DFT results

Within scalar-relativistic MP2, an isolated Cu⁰–Ru⁰ atom pair (lowest electronic state found, relative to the separated-atom limit) (remark: not checked against measurements) is found to have an interaction energy (1.8 Å apart) of 1.214 eV, an interaction energy (2 Å apart) of -0.818 eV and an interaction energy (2.2 Å apart) of -1.585 eV.